DFT results

r2SCAN run on ordered Hf₀.₅Zr₀.₅Ir [Cmcm, #63] finished: formation energy per atom = -1.04 eV per atom
r2SCAN run on Cu₂Fe₃S₁₀ [P1, #1] finished: formation energy per atom = -0.34 eV per atom
r2SCAN run on Zr₃₃PdAu₁₁C₃₀ [P3̄, #147] finished: formation energy per atom = -0.85 eV per atom
r2SCAN+U run on HoMn₂O₄ [P2/m, #10] finished: formation energy per atom = -2.73 eV per atom
r2SCAN+rVV10 run on PbLa₂Sb₂Te₃ [P4/nmm, #129] finished: formation energy per atom = -1.23 eV per atom
r2SCAN+U+rVV10 run on MgNiO₃ [P3̄1c, #163] finished: formation energy per atom = -1.64 eV per atom
HSEsol run on Rb₂BaCa₂ThO₆ [C2/m, #12] finished: formation energy per atom = -2.75 eV per atom
r2SCAN run on Ca₃La₂Sb₃O₁₄ [C2/m, #12] finished: formation energy per atom = -2.60 eV per atom
HSE06 run on Ba₂SrO₃ [Pnma, #62] finished: formation energy per atom = -2.60 eV per atom
r2SCAN run on V17Si40 [P1] finished: formation energy per atom = -0.34 eV per atom
r2SCAN run on CaZr3C2N2 [R-3m] finished: formation energy per atom = -1.36 eV per atom
HSE06 run on Li₂La₃AlTa₂O₁₂ [I4₁/acd, #142] finished: formation energy per atom = -3.20 eV per atom
r2SCAN run on Ti₁₇Ru₂₅Rh₆Ge₁₆ [I4̄3m, #217] finished: formation energy per atom = -0.73 eV per atom
r2SCAN run on Hf2Zr2Hg2C3 [R-3m] finished: formation energy per atom = -0.83 eV per atom
r2SCAN run on La₃Nb₄C₅ [Immm, #71] finished: formation energy per atom = -0.43 eV per atom
PBEsol run on Fe₃Co₃As [R3̄m, #166] finished: formation energy per atom = 0.05 eV per atom